Calculated properties

gaseous V(NMe2)2⁻, quintet, anion of: bis(dimethylamido)vanadium / ωB97M-V//ωB97X-D3(BJ) (remark: the triplet is spin-contaminated, so the true gap may differ much; a ground state's spin is unsure) / electronic energy of the triplet relative to the quintet: 0.01 eV
clean (110) surface of tungsten, reaction Ru(tmm)(CO)3 → C7H5O3Ru* + H* (by C-H scission; Ru(tmm)(CO)3 = tricarbonyl(trimethylenemethane)ruthenium) at a full inhibitor layer of butanal (bound by butanal → C4H7O* + ½ H2; 4.0 per nm²), less one molecule per cell,, 1.48 nm² surface unit cell, gas-phase pressure of 10 Pa / transition-state theory on r²SCAN+rVV10 (remark: not checked against measurements; from a constrained structure, not a true saddle; the inhibitors move aside, over an unknown barrier; the top may be a constrained point on the way into the layer; with estimated vibrations) / log10 of the prefactor of the reaction from the adsorbed state in s⁻¹ (250 °C): 13.1 / log10 of the rate constant of the reaction from the adsorbed state in s⁻¹ (250 °C): 0.8
clean (0001) surface of ruthenium, reaction Hf(MeCp)2Me(OMe) → C14H19HfO* + H* (by C-H scission; Hf(MeCp)2Me(OMe) = methoxo(methyl)bis(methylcyclopentadienyl)hafnium) at a full inhibitor layer of pyridine (bound by pyridine → pyridine*; 2.5 per nm²), less one molecule per cell,, lateral cell area: 1.57 nm² / r²SCAN+rVV10 (remark: an unconfirmed saddle) / Bader charge of the reacting C atom at the transition state: -0.33 e / Bader charge of the reacting H atom at the transition state: -0.03 e
β-N₄Si₃, Au_Si, charge +1, spin 1, about C1 symmetry, nucleus: Si with 4 N at 1.70 to 1.76 Å, 1.76 Å from the atom with the most spin / HSE06 hybrid DFT / net spin on the atom (in its Voronoi cell): 0.008 electrons / net s spin on the atom (in its PAW sphere): -0.001 electrons / net p spin on the atom (in its PAW sphere): -0.004 electrons / net d spin on the atom (in its PAW sphere): 0.007 electrons
gas-phase dissociative ionization e⁻ + SnMe2I2 → SnMe2I + I⁺ + 2 e⁻ / r²SCAN-D4//ωB97X-D3(BJ) (remark: not checked against measurements) / thermochemical threshold energy at 0 K: 13.12 eV
gas-phase reaction TiCp2(OiPr)2 → TiCp2H(OiPr) + Me2CO / ωB97M-V//PBE0-D3(BJ) (remark: not checked against measurements) / activation enthalpy at 298 K (one step): 206.6 kJ/mol / Gibbs energy of activation at 298 K and 1 bar (one step): 211 kJ/mol / Gibbs energy of activation at 500 K and 1 bar (one step): 212 kJ/mol / Gibbs energy of activation at 700 K and 1 bar (one step): 214 kJ/mol
clean α-Al₂O₃(0001), Si atom (bonded to 2 H and 2 N, and to O of the surface) of intact adsorbed SiH2(NEt2)2, at a coverage of 0.73/nm² / PBEsol ΔSCF on r²SCAN+rVV10 geometries (remark: its lab check passed, but had no case like this; partly dissociated, with a bond stretched by over 18%) / core-level Si 2p3/2 binding energy (from the vacuum level of the adsorbate-free surface, calibrated to one measured line): 106.38 eV
atomic H on the Cu(100) surface, 1.7 H atoms/nm², most stable site / r²SCAN+rVV10 on rescaled rev-vdW-DF2 geometries (remark: the same calculation in rev-vdW-DF2 missed its lab check on pure metals) / adsorption energy (H taken from gaseous ½ H2, negative if exothermic): -0.25 eV
low-density a-InGaZnO₄ (ρ = 5.53 g/cm³), O atom (bonded to 1 In, 1 Ga and 2 Zn; 2.92 Å from the defect) at interstitial H (charge +1; as a hydroxyl; nearest metals Zn at 2.5 Å, In at 2.6 Å, In at 2.6 Å, In at 2.7 Å and Ga at 2.9 Å) / HSE06 on r²SCAN geometries (remark: such values missed their lab check; a learned potential made the glass; the sign means little, as η is near 1) / quadrupole coupling C_Q of ¹⁷O: 2.95 MHz
Ag in Fm-3m, No. 225, interstitial carbon at an intrinsic stacking fault on the (111) plane, ΔE = E(site) − E(most stable bulk site) / PBEsol on rescaled r²SCAN geometries (VASP) (remark: not checked against measurements) / site energy (0.0 Å from the fault's middle, beside 6 Ag): -0.206 eV
SiH4 adsorbed on Si-terminated tetragonal MoSi2(112) precovered with 4.0 N(CH3)2 per nm², simulation cell of 1.24 nm² in the surface plane / optB88-vdW//rev-vdW-DF2 (remark: the same calculation in rev-vdW-DF2 missed its lab check on clean surfaces) / adsorption energy (negative if bound): -0.32 eV / change in adsorption energy from the clean surface (positive if weaker): -0.05 eV
the aqueous equilibrium C4H3O4⁻ ⇌ C4H2O4²⁻ + H⁺, ligand, in any protonation state: maleate / ωB97M-V/C-PCM//B3LYP-D4 with no outer waters and a literature proton hydration energy (remark: the same calculation in ωB97M-V/SMD missed its lab check) / pKa at 25 °C: 10.2
B-doped wurtzite Al₀.₇₅Sc₀.₂₅N with B on 8.33% of cation sites, (0001)-oriented film at 0% biaxial strain, single Al₃₂Sc₁₂B₄N₄₈ special quasirandom structure / r²SCAN+rVV10 / mean Born effective charge of N (perpendicular to c): -2.69 e / mean Born effective charge of N (along c): -2.87 e
aqueous [Ir(NH₃)₃(H₂O)₃]³⁺ ion, octahedral structure, 2S + 1 = 1 / ωB97M-V/SMD//B3LYP-D4 with 12 explicit outer waters / total intrinsic atomic orbital charge on the outer waters: 0.70 e
substitutional N at the O site in a-InGaZnO with In:Ga:Zn = 3:1:2, avg. over sites / r2SCAN meta-GGA (remark: a learned potential made the glass; not checked against measurements, and a related check on crystals missed; a single hole may be bound too weakly) / effective correlation energy U: 0.24 eV
zircon-type HfO₄Si, V_Si, charge 0, spin 1, about C1 symmetry, nucleus: O with 1 O at 1.21 Å, part of the defect and with the most spin / PBEsol on HSE06 geometries (remark: a lower, rearranged state exists; the state is in doubt) / isotropic ¹⁷O hyperfine coupling a: -20.9 MHz / axial ¹⁷O hyperfine coupling b (A∥ = a + 2b): 45.4 MHz / quadrupole coupling eQVzz/h of ¹⁷O: -8.97 MHz / net spin on the atom (in its Voronoi cell): 0.986 electrons
gas-phase dissociation InH2(OSiMe3)⁺ → InH(OSiMe3)⁺ + H / ωB97M-V//ωB97X-D3(BJ) (remark: not checked against measurements) / dissociation energy at 0 K: 1.05 eV
Si-terminated C54 TiSi₂(111) slab with Al substituted at one Si site 3.1 Å below the surface, a < b < c setting / rev-vdW-DF2 (remark: the clean surface is partly reconstructed) / height of Al above the clean surface's top atoms: -3.09 Å / displacement of Al from the lattice site: 0.03 Å / distance from Al to the nearest Si: 2.56 Å / distance from Al to the nearest Ti: 2.63 Å / Bader charge of Al: 0.89 e / largest displacement of a host atom: 0.11 Å
the Σ41 (443)[1-10] symmetric tilt grain boundary in bcc Ta / RPBE (remark: not checked against measurements; may depend on the cell's size) / work of separation: 3.76 J/m²
gas-phase dissociation SnMe(NMe2)3 → Sn(NMe2)3 + CH3 / PBE0-D3(BJ)//ωB97X-D3(BJ) (remark: not checked against measurements) / bond dissociation energy at 0 K: 2.52 eV
amorphous In-Ga-Zn oxide (In:Ga:Zn = 1:1:2), In atom (bonded to 5 O; 3.14 Å from the defect) at an O vacancy holding one H (charge +1; as H on metal; the missing O was bonded to 2 In and 2 Zn; nearest metals Zn at 1.8 Å, In at 2.1 Å, In at 2.3 Å, Zn at 2.5 Å and In at 3.1 Å) / r2SCAN meta-GGA (remark: not checked against measurements; a learned potential made the glass; without the cell's charged background, about 0.2 eV higher per unit of positive charge; with the core hole its sign may differ) / initial-state In 1s binding-energy shift (relative to its element's mean in the defect-free film): -0.21 eV / initial-state In 1s binding-energy shift (relative to the same atom without the defect): -0.20 eV
Ti(NMe2)4 adsorbed on bare β-Ga2O3(010), non-dissociative adsorption, θ = 0.73 nm⁻² / RPBE-D3//r²SCAN+rVV10 (remark: not checked against measurements; partly dissociated, with a bond stretched by over 18%; the surface is metastable, as it has a lower form; a bond of the surface opens) / adsorption energy (negative if bound): -4.30 eV
dissociation of gas-phase SnH₂(CF₃)⁺ into SnH(CF₃)⁺ and H / ωB97M-V//ωB97X-D3(BJ) (remark: not checked against measurements) / dissociation energy at 0 K: 2.88 eV
Mo(OH)Cl₂* dissociation to Mo(OH)Cl* and Cl* on the Mo/N termination of β-Mo₂N(001) / RPBE//rev-vdW-DF2 / activation barrier from the adsorbed reactant: 0.03 eV